Simulation summary

mBEEF run on BaYPt2P2 (P-3m1), neutral Y vacancy, 24-atom cell finished: density of states within about 0.4 eV of the Fermi energy = 0.511 states/eV per atom
DFT-PBEsol run on Au4 Cu3 Ni1 (Pmmm), neutral Ni vacancy defect, supercell of 32 atoms finished: density of states within about 0.4 eV of the Fermi energy = 0.435 states/eV per atom
DFT-PBEsol run on S1 Si1 Y2 (I41/amd), Cl incorporated on the S sublattice, Cl doping level: 25% finished: density of states within about 0.4 eV of the Fermi energy = 0.216 states/eV per atom
hybrid DFT (HSE06) run on ScZrN2 (R-3m) finished: density of states within about 0.4 eV of the Fermi energy = 0.186 states/eV per atom
rSCAN run on Al1 Ga4 Pd1 (I4/mcm), Cd incorporated on the Al sublattice, Cd doping level: 25% (remark: doubtful) finished: density of states within about 0.4 eV of the Fermi energy = 0.278 states/eV per atom
DFT-PBEsol run on Fe1 Ni1 Pd1 Pt1 (I-4m2) finished: density of states within about 0.4 eV of the Fermi energy = 1.054 states/eV per atom, spin polarization near the Fermi level = -31.63 %, maximum site-projected spin moment = 3.086 μB
HSE06+D3(BJ) run on InPbTe (C2/m) finished: density of states within about 0.4 eV of the Fermi energy = 0.149 states/eV per atom
DFT-PBEsol run on La4SeS3 (Pm-3m) finished: density of states within about 0.4 eV of the Fermi energy = 0.511 states/eV per atom, Voigt–Reuss–Hill shear modulus = 42.17 GPa, modulus of elasticity (Hill average) = 108.8 GPa, highest Gamma-point phonon wavenumber of the calculated cell = 250.6 cm-1, ΔE_mix vs. Fm-3m LaS and Fm-3m LaSe = 15.85 meV per atom, isotropic Poisson ratio (VRH) = 0.290
DFT (r2SCAN) run on Ge5 Se6 (C2/m), S incorporated on the Se sublattice (site 1 of 2), S doping level: 16.7% (remark: doubtful: it relaxed to a cell whose proportions differ from the given one's by over 8%) finished: density of states within about 0.4 eV of the Fermi energy = 0.309 states/eV per atom
DFT (r2SCAN) run on Sr2FePbO6 (P21/c) (remark: not the ground state) finished: density of states within about 0.4 eV of the Fermi energy = 0.096 states/eV per atom, spin polarization near the Fermi level = 58.70 %, maximum site-projected spin moment = 3.261 μB
DFT (r2SCAN) run on Ge9 Sn5 (Imm2), Si incorporated on the Ge sublattice (site 7 of 9), on 1 of 18 sublattice sites finished: density of states within about 0.4 eV of the Fermi energy = 0.069 states/eV per atom
r2SCAN+SOC run on Ca2 In1 Zn3 (Cm) finished: density of states within about 0.4 eV of the Fermi energy = 0.441 states/eV per atom
r2SCAN+SOC run on Pd1 Sb3 Zr2 (P-4m2), Ti incorporated on the Zr sublattice, Ti doping level: 12.5% finished: density of states within about 0.4 eV of the Fermi energy = 0.500 states/eV per atom
DFT-PBEsol run on Ag7 Au4 (P-6m2), neutral Au vacancy defect (10-fold site), supercell of 33 atoms finished: density of states within about 0.4 eV of the Fermi energy = 0.281 states/eV per atom
DFT-PBEsol run on Co1 Rb2 S2 (Ibam) (remark: not the ground state) finished: density of states within about 0.4 eV of the Fermi energy = 0.597 states/eV per atom, spin polarization near the Fermi level = -74.72 %, maximum site-projected spin moment = 2.173 μB
hybrid DFT (HSE06) run on B4 Co7 Rh1 Zn4 (P1) finished: density of states within about 0.4 eV of the Fermi energy = 0.345 states/eV per atom
hybrid DFT (HSE06) run on Hf5Ti2C7 (P-1), Zr substituting for Hf (site 3 of 3), 1 in 10 finished: density of states within about 0.4 eV of the Fermi energy = 0.105 states/eV per atom
vdW-DF run on Mg5In (Amm2) finished: density of states within about 0.4 eV of the Fermi energy = 0.389 states/eV per atom
hybrid DFT (HSE06) run on I1 La5 Sn3 (P63/mcm) finished: density of states within about 0.4 eV of the Fermi energy = 0.688 states/eV per atom
hybrid DFT (HSE06) run on SrMg2ScAu4 (R-3m), neutral Sr vacancy, 32-atom cell finished: density of states within about 0.4 eV of the Fermi energy = 0.436 states/eV per atom
DFT (r2SCAN) run on Sc1 Zn3 Zr2 (P4/mmm) finished: density of states within about 0.4 eV of the Fermi energy = 0.690 states/eV per atom
HISS run on ordered Ta0.75Nb0.25Ru (P4/mmm), Pt incorporated on the Ru sublattice (site 4 of 4), Pt doping level: 12.5% finished: density of states within about 0.4 eV of the Fermi energy = 0.521 states/eV per atom
DFT (r2SCAN) run on Cr1 Pd1 Pt1 Rh1 (P4mm), Ti incorporated on the Cr sublattice, on 1 of 8 sublattice sites finished: density of states within about 0.4 eV of the Fermi energy = 0.803 states/eV per atom, spin polarization near the Fermi level = 2.75 %, total spin moment ms of the cell = 2.604 μB, maximum site-projected spin moment = 2.797 μB
BLYP run on C15 TiCr2, Na incorporated on the Ti sublattice, on 1 of 8 sublattice sites finished: density of states within about 0.4 eV of the Fermi energy = 1.041 states/eV per atom
DFT-PBEsol run on V3Co (Pm-3n), W substituting for V, 1 in 24 finished: density of states within about 0.4 eV of the Fermi energy = 1.079 states/eV per atom
DFT-PBEsol run on La3Co2Ge4 (C2/m), Bi substituting for Ge (3-fold site), 1 in 12 finished: density of states within about 0.4 eV of the Fermi energy = 0.718 states/eV per atom
AM05 run on Ba2Au3Sn4Ge (P-4m2), neutral Sn vacancy (site 1 of 3), 30-atom cell finished: density of states within about 0.4 eV of the Fermi energy = 0.389 states/eV per atom
hybrid DFT (HSE06) run on cubic spinel CuRh2O4, Se incorporated on the O sublattice, on 1 of 16 sublattice sites (remark: doubtful: the cell isn't fully relaxed) finished: density of states within about 0.4 eV of the Fermi energy = 0.012 states/eV per atom, total spin moment ms of the cell = 4 μB, maximum site-projected spin moment = 0.714 μB
hybrid DFT (HSE06) run on Au2 In1 Pd1 (I-4m2), neutral Pd-on-In antisite defect, supercell of 32 atoms finished: density of states within about 0.4 eV of the Fermi energy = 0.282 states/eV per atom
DFT-PBEsol run on Pd3Pt5Si2Ge6 (Pm), neutral Pd-on-Pt antisite (next to 5 Ge, 2 Pd, 2 Pt and 1 Si), 32-atom cell finished: density of states within about 0.4 eV of the Fermi energy = 0.279 states/eV per atom
hybrid DFT (HSE06) run on LaNiO3 (R-3c), V substituting for Ni, 12.5% V (remark: doubtful) finished: density of states within about 0.4 eV of the Fermi energy = 0.000 states/eV per atom
DFT-PBEsol run on HfTiCr4 (F-43m), neutral Cr-on-Hf antisite, 24-atom cell finished: density of states within about 0.4 eV of the Fermi energy = 0.775 states/eV per atom